Simulation summary

At the rMS-RPBEl level, Cu₂Pd₄AlMg₉ [#1] (far configuration) (remark: doubtful: it includes the strain energy of another functional's geometry) shows an energy change ΔE on forming the pair from isolated defects of 0.102 eV.